First-principles data

amorphous oxide with a metal composition of In:Ga:Zn = 5:1:6, O atom (of a hydroxyl; neighbours In at 2.24 Å (which has 6 O), In at 2.28 Å (6 O), In at 2.34 Å (6 O); H at 0.996 Å; 1.0 Å from the defect) at interstitial H (charge +1; as a hydroxyl; nearest metals Zn at 2.4 Å, In at 2.5 Å, In at 2.6 Å, In at 2.7 Å and In at 3.0 Å) by r2SCAN with half a core hole (remark: such values missed their lab check; a learned potential made the glass; the structure isn't a minimum in HSE06) => change in oxygen K-edge X-ray absorption onset energy from that of the same atom without the defect 1.92 eV, O K-edge XAS spectral centroid relative to that of the same atom in the absence of the defect 1.68 eV
amorphous gallium-zinc oxide (1:2 Ga:Zn), O atom (neighbours Ga at 1.85 Å (which has 4 O), Ga at 1.90 Å (4 O), Zn at 1.94 Å (4 O); 2.88 Å from the defect) at an O vacancy (charge +2; the missing O was bonded to 1 Ga and 3 Zn; nearest metals Zn at 2.1 Å, Ga at 2.3 Å, Zn at 2.5 Å, Zn at 2.7 Å and Zn at 2.9 Å) by r2SCAN with a full core hole (remark: such values missed their lab check; a learned potential made the glass; includes a lasting rearrangement of the glass) => change in oxygen K-edge X-ray absorption onset energy from that of the same atom without the defect 0.14 eV, O K-edge XAS spectral centroid relative to that of the same atom in the absence of the defect -0.14 eV
amorphous indium-zinc oxide (1:2 In:Zn), O atom (of a hydroxyl; neighbours Zn at 2.07 Å (which has 4 O), In at 2.16 Å (5 O), In at 2.20 Å (6 O); H at 0.966 Å; 0.97 Å from the defect) at interstitial H (charge +1; as a hydroxyl; nearest metals Zn at 2.5 Å, Zn at 2.6 Å, In at 2.6 Å, In at 2.6 Å and Zn at 2.8 Å) by LAK with a full core hole on r2SCAN geometries (remark: such values missed their lab check; a learned potential made the glass) => change in oxygen K-edge X-ray absorption onset energy from that of the same atom without the defect 0.97 eV, O K-edge XAS spectral centroid relative to that of the same atom in the absence of the defect 0.90 eV
amorphous In-Zn oxide (In:Zn = 2:1), O atom (of those within 4 Å) whose 1s level changes most at an O vacancy (charge 0) by r2SCAN with half a core hole (remark: such values missed their lab check; a learned potential made the glass; some sites may ionize in a larger cell; some sites aren't minima in HSE06; some sites include a lasting rearrangement of the glass) => O K-edge XAS onset shift versus the same atom in the defect-free cell, averaged over 7 sites with 3 In neighbours -0.60 eV, chemical shift of the O K-edge NEXAFS onset from the same atom's defect-free value, mean across the 6 sites with 3 In and 1 Zn in the first coordination shell -0.18 eV, O K-edge XAS onset shift versus the same atom in the defect-free cell, averaged over 5 sites with 4 In neighbours -0.54 eV, site-averaged oxygen K-edge X-ray absorption centroid shift (23 sites, each referenced to the same atom without the defect) -0.20 eV, lowest value over 23 sites of the oxygen K-edge X-ray absorption centroid shift, referenced to the same atom without the defect -0.62 eV, shift of the intensity-weighted mean energy of the oxygen K-edge absorption from the same atom's defect-free value, maximum over 23 sites 0.08 eV
amorphous InGaZnO4 (cooled at 3 K/ps), O atom (of a hydroxyl; neighbours In at 2.14 Å (which has 5 O), In at 2.25 Å (5 O); H at 0.979 Å; 0.98 Å from the defect) at interstitial H (charge +1; as a hydroxyl; nearest metals In at 2.6 Å, In at 2.6 Å, In at 2.6 Å, Zn at 2.7 Å and Zn at 3.0 Å) by LAK with a full core hole on r2SCAN geometries (remark: such values missed their lab check; a learned potential made the glass) => change in oxygen K-edge X-ray absorption onset energy from that of the same atom without the defect 1.64 eV, O K-edge XAS spectral centroid relative to that of the same atom in the absence of the defect 0.74 eV
amorphous oxide with a metal composition of In:Ga:Zn = 1:1:4, O atom (neighbours Zn at 1.88 Å (which has 3 O), Zn at 1.99 Å (4 O), In at 2.22 Å (5 O), In at 2.39 Å (6 O); 2.98 Å from the defect) at an O vacancy (charge +2; the missing O was bonded to 1 Ga and 2 Zn; nearest metals Zn at 2.1 Å, Zn at 2.3 Å, Ga at 2.9 Å, Zn at 3.1 Å and Zn at 3.2 Å) by r2SCAN with half a core hole (remark: such values missed their lab check; a learned potential made the glass) => change in oxygen K-edge X-ray absorption onset energy from that of the same atom without the defect 0.08 eV, O K-edge XAS spectral centroid relative to that of the same atom in the absence of the defect 0.08 eV
amorphous In-Ga-Zn oxide (In:Ga:Zn = 2:3:1), O atom (of a hydroxyl; neighbours Ga at 1.88 Å (which has 4 O), Ga at 1.95 Å (5 O); H at 1.011 Å; 1.01 Å from the defect) at interstitial H (charge +1; as a hydroxyl; nearest metals Ga at 2.3 Å, Ga at 2.5 Å, Ga at 2.5 Å, Ga at 2.9 Å and Zn at 3.0 Å) by r2SCAN with half a core hole (remark: such values missed their lab check; a learned potential made the glass; includes a lasting rearrangement of the glass) => change in oxygen K-edge X-ray absorption onset energy from that of the same atom without the defect 2.13 eV, O K-edge XAS spectral centroid relative to that of the same atom in the absence of the defect 1.95 eV
amorphous oxide with a metal composition of In:Ga:Zn = 1:4:1, O atom (neighbours Ga at 1.83 Å (which has 5 O), Ga at 1.93 Å (6 O), Zn at 2.10 Å (4 O), Ga at 2.12 Å (5 O); 3.88 Å from the defect) at an O vacancy (charge +2; the missing O was bonded to 1 In, 1 Ga and 1 Zn; nearest metals Zn at 2.2 Å, In at 2.4 Å, Ga at 2.7 Å, Ga at 3.2 Å and Ga at 3.8 Å) by r2SCAN with half a core hole (remark: such values missed their lab check; a learned potential made the glass) => change in oxygen K-edge X-ray absorption onset energy from that of the same atom without the defect 0.24 eV, O K-edge XAS spectral centroid relative to that of the same atom in the absence of the defect 0.23 eV
amorphous Ga-Zn oxide (Ga:Zn = 5:1), O atom (neighbours Ga at 1.84 Å (which has 4 O), Ga at 1.84 Å (4 O), Zn at 2.06 Å (4 O); 2.35 Å from the defect) at an O vacancy (charge +2; the missing O was bonded to 3 Ga and 1 Zn; nearest metals Zn at 2.3 Å, Ga at 2.4 Å, Ga at 2.5 Å, Ga at 2.6 Å and Ga at 3.2 Å) by LAK with a full core hole on r2SCAN geometries (remark: such values missed their lab check; a learned potential made the glass; includes a lasting rearrangement of the glass) => change in oxygen K-edge X-ray absorption onset energy from that of the same atom without the defect -0.18 eV, O K-edge XAS spectral centroid relative to that of the same atom in the absence of the defect -0.02 eV
amorphous indium-gallium oxide (1:2 In:Ga), O atom (neighbours Ga at 1.85 Å (which has 4 O), Ga at 1.92 Å (4 O), In at 2.11 Å (5 O); 2.26 Å from the defect) at an O vacancy (charge +2; the missing O was bonded to 1 In and 2 Ga; nearest metals Ga at 2.0 Å, Ga at 2.3 Å, In at 2.5 Å, Ga at 2.9 Å and Ga at 3.1 Å) by LAK with a full core hole on r2SCAN geometries (remark: such values missed their lab check; a learned potential made the glass) => change in oxygen K-edge X-ray absorption onset energy from that of the same atom without the defect 0.20 eV, O K-edge XAS spectral centroid relative to that of the same atom in the absence of the defect -0.65 eV
amorphous gallium-zinc oxide (1:5 Ga:Zn), O atom (of a hydroxyl; neighbours Zn at 2.01 Å (which has 4 O), Zn at 2.05 Å (4 O), Zn at 2.16 Å (4 O); H at 1.002 Å; 1.0 Å from the defect) at interstitial H (charge +1; as a hydroxyl; nearest metals Zn at 2.3 Å, Zn at 2.3 Å, Zn at 2.4 Å, Zn at 2.6 Å and Zn at 2.9 Å) by LAK with a full core hole on r2SCAN geometries (remark: such values missed their lab check; a learned potential made the glass) => change in oxygen K-edge X-ray absorption onset energy from that of the same atom without the defect 1.78 eV, O K-edge XAS spectral centroid relative to that of the same atom in the absence of the defect 1.12 eV
amorphous oxide with a metal composition of In:Ga:Zn = 1:2:1, O atom (of a hydroxyl; neighbours Ga at 1.89 Å (which has 5 O), Ga at 2.05 Å (5 O); H at 1.001 Å; 1.0 Å from the defect) at interstitial H (charge +1; as a hydroxyl; nearest metals Ga at 2.4 Å, Ga at 2.4 Å, Zn at 2.6 Å, Zn at 2.7 Å and In at 2.8 Å) by r2SCAN with a full core hole (remark: such values missed their lab check; a learned potential made the glass) => change in oxygen K-edge X-ray absorption onset energy from that of the same atom without the defect 1.90 eV, O K-edge XAS spectral centroid relative to that of the same atom in the absence of the defect 1.09 eV